DFT results

strontium titanium trioxide (space group No. 167), O_i defect, at the chemical potential limit most favorable to the defect
functional: r2SCAN with HSE06 band edges
remark: further charges may be stable; By its imaginary polar vibration the perfect crystal would distort at 0 K, and these numbers are for the undistorted form
formation energy (charge 0, Fermi level at VBM): 2.81 eV
formation energy (charge -1, Fermi level at VBM): 5.30 eV
formation energy (charge -2, Fermi level at VBM): 7.10 eV

In2Se3 (space group Cc), Sm on In's site, site 4a at 0 0.08 0, in the growth that favours it most
functional: r2SCAN+rVV10 with HSE06 band edges
formation energy (charge 0, Fermi level at VBM): 1.60 eV
formation energy (charge -1, Fermi level at VBM): 3.96 eV